Computed values

formula & space group & system & functional & remark & result \\
\hline
Co2NiRuSi8 & C2/m & +2% (100) biaxial strain, out-of-plane dimension fixed & GGA-PBEsol & - & average DOS within approximately ±0.4 eV of the Fermi level 0.394 states/eV per atom; E_strain 12.90 meV atom⁻¹; mean in-plane stress σ_∥ (positive = tensile) 7.571 GPa \\
BaCCo2O & Fmmm & - & PET-OMat-S (machine-learned potential) & without LO-TO splitting & highest-frequency Γ mode without LO–TO splitting 870 1/cm \\
GST124 & - & two-dimensional crystal & HSE06@PBE & - & calculated electronic band gap 0.7 eV \\
Mo4S3Se4Te & Cm & - & r²SCAN+D3(BJ) & - & volume per atom 20 A^3/atom \\